Simulation summary

DFT (r2SCAN) predicts that YSc2As3 in P-3m1 has a permittivity at 633 nm (ε1) of 8.6 and a permittivity at 633 nm (ε2) of 13. DFT (r2SCAN) gives Y3Mg3CuSn2 in P-62m a permittivity at 633 nm (ε1) of -5.4 and a permittivity at 633 nm (ε2) of 26. DFT (r2SCAN) predicts that Ti6GaP2 in P-62m has a permittivity at 633 nm (ε1) of -6.4 and a permittivity at 633 nm (ε2) of 23. DFT (r2SCAN) predicts that Ba2AuZnGe2 in P-6m2 has a permittivity at 633 nm (ε1) of -0.73 and a permittivity at 633 nm (ε2) of 15. DFT (r2SCAN) predicts that Rh5IrAl6 in Cmmm has a permittivity at 633 nm (ε1) of 0.99 and a permittivity at 633 nm (ε2) of 14. DFT (r2SCAN) gives ZrBe13 in Fm-3c a permittivity at 633 nm (ε1) of 8.8 and a permittivity at 633 nm (ε2) of 16. DFT (r2SCAN) predicts that Ta5Si3B in P6_3/mcm has a permittivity at 633 nm (ε1) of 0.50 and a permittivity at 633 nm (ε2) of 23. DFT (r2SCAN) gives CaAg2In5 in Immm a permittivity at 633 nm (ε1) of -23 and a permittivity at 633 nm (ε2) of 24. DFT (r2SCAN) predicts that Mo2Ga2C in P63/mmc has a permittivity at 633 nm (ε1) of 13 and a permittivity at 633 nm (ε2) of 26. DFT (r2SCAN) gives HfCoCuIn in F-43m a permittivity at 633 nm (ε1) of 1.4 and a permittivity at 633 nm (ε2) of 15. DFT (r2SCAN) predicts that ZrRhPdCu in F-43m has a permittivity at 633 nm (ε1) of 0.71 and a permittivity at 633 nm (ε2) of 20. DFT (r2SCAN) predicts that MgPd2Sb in P4/mmm has a permittivity at 633 nm (ε1) of -5.7 and a permittivity at 633 nm (ε2) of 7.0. DFT (r2SCAN) gives Sc3PdZn8 in R3m a permittivity at 633 nm (ε1) of -6.3 and a permittivity at 633 nm (ε2) of 18. DFT (r2SCAN) predicts that Y6C2AsS3 in C2/m has a permittivity at 633 nm (ε1) of 8.0 and a permittivity at 633 nm (ε2) of 5.7. DFT (r2SCAN) predicts that Y2CuIn8 in P4/mmm has a permittivity at 633 nm (ε1) of -18 and a permittivity at 633 nm (ε2) of 28. DFT (r2SCAN) gives LaRhPtIn in P-3m1 a permittivity at 633 nm (ε1) of -1.4 and a permittivity at 633 nm (ε2) of 16. DFT (r2SCAN) predicts that IrAuZn2 in I4/mmm has a permittivity at 633 nm (ε1) of -5.6 and a permittivity at 633 nm (ε2) of 17. DFT (r2SCAN) gives Hf4RhAg in P4/mmm a permittivity at 633 nm (ε1) of 5.6 and a permittivity at 633 nm (ε2) of 21. DFT (r2SCAN) predicts that CaMgIn4 in Immm has a permittivity at 633 nm (ε1) of -13 and a permittivity at 633 nm (ε2) of 35. DFT (r2SCAN) gives Ba2Pd2Zn3 in C2/m a permittivity at 633 nm (ε1) of -7.3 and a permittivity at 633 nm (ε2) of 13. DFT (r2SCAN) gives Ta5Nb4Pd in P4/mmm a permittivity at 633 nm (ε1) of -7.4 and a permittivity at 633 nm (ε2) of 18. DFT (r2SCAN) predicts that Sc2MgCoC in P4/mmm has a permittivity at 633 nm (ε1) of 2.4 and a permittivity at 633 nm (ε2) of 16. DFT (r2SCAN) predicts that La3Ag3Zn8 in Immm has a permittivity at 633 nm (ε1) of -9.5 and a permittivity at 633 nm (ε2) of 19. DFT (r2SCAN) gives AuSb2Se in C2/m a permittivity at 633 nm (ε1) of -32 and a permittivity at 633 nm (ε2) of 14. DFT (r2SCAN) predicts that La2MgPd3Zn4 in P-4m2 has a permittivity at 633 nm (ε1) of -8.3 and a permittivity at 633 nm (ε2) of 12. r²SCAN+rVV10 gives La3Ge3Br2 in C2/m a permittivity at 633 nm (ε1) of 9.7 and a permittivity at 633 nm (ε2) of 9.6. r²SCAN+rVV10 predicts that YTe2 in P4/nmm has a permittivity at 633 nm (ε1) of 5.4 and a permittivity at 633 nm (ε2) of 4.2. r²SCAN+rVV10 predicts that Tl2AgAuTe2 in P-6m2 has a permittivity at 633 nm (ε1) of 18 and a permittivity at 633 nm (ε2) of 8.4. DFT (r2SCAN) gives Sc3IrGa2AlGe2 in Amm2 a permittivity at 633 nm (ε1) of 15 and a permittivity at 633 nm (ε2) of 19. DFT (r2SCAN) gives LaRhAu in Pmma a permittivity at 633 nm (ε1) of 9.1 and a permittivity at 633 nm (ε2) of 25. r²SCAN+rVV10 predicts that Ba2Pd5Sb4 in Fmmm has a permittivity at 633 nm (ε1) of 0.82 and a permittivity at 633 nm (ε2) of 13. r²SCAN+rVV10 gives CaLa2Te3 in P-3m1 a permittivity at 633 nm (ε1) of 2.1 and a permittivity at 633 nm (ε2) of 3.6.